{"compound": "SmK2P2S7", "space_group": "C2, monoclinic", "method": "r2SCAN+rVV10", "remark": "4f levels left out", "pressure coefficient of the band gap dE_g/dP [meV/GPa]": 5.4, "calculated band gap volume deformation potential [eV]": -0.08, "calculated V(∂E_g^dir/∂V) [eV]": -0.20, "bulk modulus −V(∂P/∂V) [GPa]": 15.1}
{"compound": "VRhCa2O6", "space_group": "P21/c, monoclinic", "method": "DFT-r2SCAN", "pressure coefficient of the band gap dE_g/dP [meV/GPa]": 4.2, "calculated band gap volume deformation potential [eV]": -0.83, "calculated V(∂E_g^dir/∂V) [eV]": -1.02, "bulk modulus −V(∂P/∂V) [GPa]": 196}
{"compound": "TiTeSe4", "space_group": "C2/m, monoclinic", "method": "r2SCAN+rVV10", "pressure coefficient of the band gap dE_g/dP [meV/GPa]": -98.7, "calculated band gap volume deformation potential [eV]": 2.59, "calculated V(∂E_g^dir/∂V) [eV]": 1.91, "bulk modulus −V(∂P/∂V) [GPa]": 26.3}
{"compound": "CeTlP2S6", "space_group": "P21/c, monoclinic", "method": "DFT-r2SCAN", "pressure coefficient of the band gap dE_g/dP [meV/GPa]": -6.9, "calculated band gap volume deformation potential [eV]": 0.18, "calculated V(∂E_g^dir/∂V) [eV]": 0.17, "volume scaling exponent of the magnetic moment": 0.04, "bulk modulus −V(∂P/∂V) [GPa]": 25.5}
{"compound": "SiS2", "space_group": "Pna21", "method": "DFT-r2SCAN", "pressure coefficient of the band gap dE_g/dP [meV/GPa]": -18.0, "calculated band gap volume deformation potential [eV]": 0.50, "calculated V(∂E_g^dir/∂V) [eV]": 0.76, "bulk modulus −V(∂P/∂V) [GPa]": 27.9}
{"compound": "InGeAsS", "space_group": "P3m1", "method": "r2SCAN+rVV10", "pressure coefficient of the band gap dE_g/dP [meV/GPa]": -98.9, "calculated band gap volume deformation potential [eV]": 2.51, "calculated V(∂E_g^dir/∂V) [eV]": 1.95, "bulk modulus −V(∂P/∂V) [GPa]": 25.4}
{"compound": "Ba2HfSe2S2", "space_group": "I4/mmm", "method": "r2SCAN+rVV10", "pressure coefficient of the band gap dE_g/dP [meV/GPa]": -48.1, "calculated band gap volume deformation potential [eV]": 2.87, "calculated V(∂E_g^dir/∂V) [eV]": 2.87, "bulk modulus −V(∂P/∂V) [GPa]": 59.7}
{"compound": "VAlMgS4", "space_group": "Imma, orthorhombic", "method": "DFT-r2SCAN", "pressure coefficient of the band gap dE_g/dP [meV/GPa]": -29.8, "calculated band gap volume deformation potential [eV]": 2.55, "calculated V(∂E_g^dir/∂V) [eV]": 2.46, "volume scaling exponent of the magnetic moment": 0.22, "bulk modulus −V(∂P/∂V) [GPa]": 85.5}